Calculated properties

Task: estimate the DFT-r2SCAN result for Co$_{3}$Cu$_{2}$NiAl$_{6}$ (space group Pm).
Answer: mixing enthalpy with respect to P2/m Co$_{5}$NiAl$_{6}$ and P2/m Cu$_{5}$NiAl$_{6}$ -3.861 meV per atom